Calculated properties

Sr5As2OS [P4/mmm], (110) surface, ending in half a plane of Sr over Sr3As2OS, from the bulk band edges; r²SCAN+rVV10; valence band maximum below the vacuum level: 2.41 eV
ordered Mg$_{0.25}$Zn$_{0.75}$O [Cm], (11$\bar{1}$) face, Zn$_2$O$_2$ termination above MgZnO$_2$, from the bulk band edges; HSE06 hybrid DFT; valence band maximum below the vacuum level: 7.14 eV
double perovskite Ca$_2$ScSbO$_6$, (10$\bar{1}$) face, O termination above O and O, from the bulk band edges; HSE06 hybrid DFT; valence band maximum below the vacuum level: 7.44 eV
BaSeF$_6$ [R$\bar{3}$m], (01$\bar{1}$2) face, F termination above 2 F, from the bulk band edges; r2SCAN meta-GGA; valence band maximum below the vacuum level: 7.34 eV